First-principles data

formula, space group, method, onset of direct absorption at 1 per μm [eV], calculated onset above band gap [eV], onset of direct absorption at 10 per μm [eV], direct absorption at 589 nm [per μm], efficiency of an ideal solar cell 0.5 μm thick by direct absorption [%]
SnH₂F₂, P2₁, r2SCAN+rVV10 shifted to the HSE06 gap, 5.14, 0.43, 5.27, 0.00, 0.0
La₃ScAl₂O₉, P3̄m1, r2SCAN shifted to the HSE06 gap, 5.39, 0.79, 5.53, 0.00, 0.0